Simulation summary

RbMgCl3 (Pm-3m, #221), under biaxial strain of +1% in the (110) plane / PBEsol (remark: without LO-TO splitting) / ω_max(Γ) 274 1/cm
BN (Fmm2, #42), shear strain of +4.5% between the [001] and [100] directions / rVV10 / energy relative to the unstrained structure 19.49 meV per atom / shear stress 15.16 GPa
TaWSiC3 (P3m1) / LAK (remark: doubtful: it includes the strain energy of another functional's geometry) / E_form 0.18 eV/atom
CdZr2Al (P4/mmm) / r2SCAN / θD from the mean sound velocity 327.0 K